Computed values

According to rev-vdW-DF2 on r²SCAN+rVV10 geometries, one CH4 molecule in a-SiCN:H with 21 at.% H (modeled as Si₄₆N₃₂C₂₆H₂₈) (at one cell's bottleneck, in a ring of 11 Si, 5 C and 6 N atoms, centred 1.82 Å from the nearest atom of the undisturbed glass, closest contact H to H 1.73 Å) (remark: not checked against measurements; the glass is a bond-switching model; for the intact gas, which may also react with the glass; counted from a lower form of the glass) has an Ea for diffusion (highest transition state on the easiest route through the glass vs. the most stable site) of 1.39 eV.